First-principles data

Ba9Mg4N (I4/m)
functional: r2SCAN
net magnetization: 0.00 μB/atom

La8SiSe4S3 (R-3m)
functional: r2SCAN+rVV10
shear modulus: 40.8 GPa
elastic modulus (E): 104 GPa
transverse contraction ratio: 0.27
density: 5.88 g/cm³
bulk modulus (K): 75.9 GPa
universal anisotropy: 1.9

Na4Cd3Se5 (Pnma)
functional: r2SCAN+rVV10 shifted to the HSE06 gap
refractive index na at 589 nm: 2.61
index of refraction along b at a wavelength of 589 nm: 2.61
refractive index along the c axis at 589 nm: 2.58

Co4RuAl5 (P4/mmm)
functional: r2SCAN
3d orbital population per Co atom (occupied states): 8.1
occupied Co 3d band center relative to the Fermi level: -1.89 eV
4d orbital population per Ru atom (occupied states): 7.7
occupied Ru 4d band center relative to the Fermi level: -2.32 eV
3p orbital population per Al atom (occupied states): 2.2
occupied Al 3p band center relative to the Fermi level: -4.20 eV

(CO2)(Cl2) (C2/m)
functional: r2SCAN+rVV10 shifted to the HSE06 gap
refractive index extrapolated to infinite wavelength: 1.60
ion-clamped dielectric constant: 2.56
RI at 589 nm: 1.62
Δn (long-wavelength limit): 0.413
birefringence at a wavelength of 589 nm: 0.430
Abbe number Vd: 54

Ti4VGa3 (I4/mcm)
functional: r2SCAN
μ0M: 0.22 T
Fermi-level spin polarization: 4 %

Gd3NiAlS7 (P63)
functional: r2SCAN
NN Al–S separation: 2.23 Å
NN Ni–S separation: 2.43 Å
NN Gd–S separation: 2.78 Å

LiPbPuO5 (C2/c)
functional: r2SCAN
ΔHf: -2.10 eV per atom

C5H12ClNO (P2_1/c)
functional: r2SCAN+rVV10
⟨V_Bader⟩(C): 7.7 Å^3
⟨V_Bader⟩(H): 5.2 Å^3
⟨V_Bader⟩(O): 18.8 Å^3
⟨V_Bader⟩(N): 12.2 Å^3
⟨V_Bader⟩(Cl): 29.1 Å^3

KIn2NpI6 (R3)
functional: r2SCAN+rVV10
net magnetization: 0.40 μB/atom

KNaMoS4 (P21/m)
functional: r2SCAN+rVV10
electron effective mass along b: 0.56 mₑ
effective electron mass at 6° to the [10−1] direction: 1.2 mₑ
effective electron mass at 9° to the [101] direction: 2.2 mₑ

Sc3Pt2 (R-3)
functional: r2SCAN
NN Sc–Pt separation: 2.69 Å

Ac3AuO6 (P2/m)
functional: r2SCAN
NN Au–O separation: 2.02 Å
NN Ac–O separation: 2.42 Å

Fe2Pd8Au (C2/m)
functional: r2SCAN
shear modulus: 56.2 GPa
elastic modulus (E): 152 GPa
transverse contraction ratio: 0.36
density: 11.8 g/cm³
bulk modulus (K): 176 GPa
universal anisotropy: 1.1

Nb5Pd (Cmmm)
functional: r2SCAN
interband imaginary permittivity ε″ at 0.5 eV: 98
interband imaginary permittivity ε″ at 0.75 eV: 89
interband imaginary permittivity ε″ at 1 eV: 75
interband imaginary permittivity ε″ at 1.25 eV: 56
interband imaginary permittivity ε″ at 1.5 eV: 46
interband imaginary permittivity ε″ at 2 eV: 27

Ti2PSe (R3m)
functional: r2SCAN
spectral width of the hyperbolic regime: 0.00 eV
absorptive part ε2 of the interband dielectric function averaged from 800 to 2500 nm: 28